Within rev-vdW-DF2, the reaction RhO(EtCp)* → Rh(EtCp)* + O* on Rh(211) (remark: the barrier may be far too high, as the path may not begin at the reactant's lowest pose) is found to have a Rh-O distance in the transition state (breaking bond) of 2.38 Å, a magnitude of the transition state's imaginary frequency (rigid slab) of 156 cm-1, a net Bader charge on the adsorbate in the transition state of -0.69 e and a zero-point correction to the forward barrier of 0.00 eV.